MnInO$_{3}$ (indium manganite) (P6$_{3}$/mmc) was studied in r2SCAN meta-GGA, where its θ$_{CW}$ equals -337 K. Within r²SCAN+rVV10 shifted to the HSE06 gap, NbOBr$_{3}$ (niobium oxide tribromide) (P-42$_{1}$m) is found to have a RI (long-wavelength limit) of 2.27, an electronic dielectric constant of 5.16, an optical constant n at 589 nm of 2.45, a birefringence Δn at long wavelengths of 0.199, a birefringence (λ = 589 nm) of 0.287 and a V-number of 8.0. CsSmMgTe$_{3}$ (Cmcm) was studied in r²SCAN+rVV10 shifted to the HSE06 gap, where its RI (long-wavelength limit) equals 2.42, its electronic dielectric constant equals 5.87, its optical constant n at 589 nm equals 2.69, its birefringence Δn at long wavelengths equals 0.137, its birefringence (λ = 589 nm) equals 0.289 and its photon energy hν at the 1 per micron onset of direct absorption equals 2.43 eV. Nb2Ni2In (P4/mbm) was studied in r2SCAN meta-GGA, where its Fermi-level density of states equals 0.68 per eV per atom.